Calculated properties

Q: What does DFT (r2SCAN) give for Si_Al (site 5 of 7) in GaAl₇P₇As (Cm) (3.57% Si)?
A: The calculated largest eigenvalue gap in the neighborhood of the Fermi level is 1.786 eV and the calculated E_LUMO − E_HOMO is 0.000 eV.

Q: What does DFT-PBEsol give for the (010) surface of Ti2WMoC4 (C2/m) (4.6 Å film)?
A: The WF is 4.30 eV.